{"formula": "Ba3Pd2P4", "sg": "C2/m", "xc": "DFT-PBEsol", "avg. NN distance at the Pd site (3 neighbors) [Å]": 2.403}